Calculated properties

a Mn1 S5 Zn4(010) slab in Cm (Mn1 S5 Zn4-terminated, with Mn1 S5 Zn4 beneath) was studied in r2SCAN, where its outer atoms move out from slab middle (S) equals 0.13 Å, its outer atoms move out from slab middle (Zn) equals -0.44 Å and its outer atoms move out from slab middle (Mn) equals -0.37 Å.
Within r2SCAN, a strontium metaniobate(10-1) slab in C2/m (O-terminated, with O and Nb beneath) is found to have an outer atoms move out from slab middle (O) of -0.03 Å.
Within r2SCAN, an Au4 Ge1 La2 Si3(001) slab in P-4m2 (terminated by a half-occupied layer of Au, with Si beneath) is found to have an outer atoms move out from slab middle (Au) of -0.47 Å.
Within r2SCAN, a Ga9 Pt2 Y3(100) slab in Immm (Ga9 Pt2 Y3-terminated, with Ga9 Pt2 Y3 beneath) is found to have an outer atoms move out from slab middle (Y) of -0.07 Å and an outer atoms move out from slab middle (Pt) of -0.19 Å.
Within r2SCAN, the (101) surface of TmRhGe in Pnma (ending in Tm2Ge over Rh) is found to have an outer atoms move out from slab middle (Tm) of -0.09 Å and an outer atoms move out from slab middle (Ge) of -0.01 Å.
Within r2SCAN, a lithium dysprosium tetraphosphate(001) slab in C2/c (terminated by a half-occupied layer of O, with O, a half-occupied layer of O and P beneath) is found to have an outer atoms move out from slab middle (O) of 0.29 Å.
The (010) surface of Mg8Pd2Zn in C2/m (ending in Mg8Pd2Zn over Mg8Pd2Zn) was studied in r2SCAN, where its outer atoms move out from slab middle (Pd) equals -0.28 Å and its outer atoms move out from slab middle (Zn) equals -0.15 Å.
The (102) surface of Ru3Si in P4/mmm (ending in Ru over RuSi) was studied in r2SCAN, where its outer atoms move out from slab middle (Ru) equals -0.12 Å.
Within r2SCAN, a Cu1 Si4 Zr2(001) slab in Cmcm (Cu1 Si4 Zr2-terminated, with Cu1 Si4 Zr2 beneath) is found to have an outer atoms move out from slab middle (Zr) of -0.08 Å and an outer atoms move out from slab middle (Cu) of -0.06 Å.
Within r2SCAN, an As4 Ca1 Fe4 Rb1(001) slab in P4/mmm (terminated by a half-occupied layer of Rb, with As beneath) is found to have an outer atoms move out from slab middle (Rb) of -0.38 Å.
Within r²SCAN+rVV10, the (001) surface of C3H8Cl5N2NaO2Os in P-1 (ending in H over C, H, half a plane of C, half a plane of H, half a plane of C, N, N and H) is found to have an outer atoms move out from slab middle (H) of -0.01 Å.
a C2 N3 Zr8(110) slab in C2/m (terminated by 2 Zr, with CN beneath) was studied in r2SCAN, where its outer atoms move out from slab middle (Zr) equals -0.18 Å.
a Mg1 O2 Zn1(11-20) slab in R-3m (Mg1 O2 Zn1-terminated, with Mg1 O2 Zn1 beneath) was studied in r2SCAN, where its outer atoms move out from slab middle (Mg) equals -0.11 Å, its outer atoms move out from slab middle (Zn) equals -0.15 Å and its outer atoms move out from slab middle (O) equals -0.05 Å.
Within r2SCAN, a Dy2 S5 Zr1(001) slab in Pnma (S-terminated, with 3 S beneath) is found to have an outer atoms move out from slab middle (S) of 0.05 Å.
Within r²SCAN+rVV10, a Ca4 P2 Te1(100) slab in I-42d (terminated by a half-occupied layer of Te, with 2 Ca beneath) is found to have an outer atoms move out from slab middle (Te) of 0.26 Å.
Within r2SCAN, the (10-10) surface of YbZn2As2 in P-3m1 (ending in half a plane of Yb over ZnAs) is found to have an outer atoms move out from slab middle (Yb) of -0.26 Å.